[HSEsol] Cs4SrCaMg2Bi4 [I-42m, #121]: me* = 0.13 m₀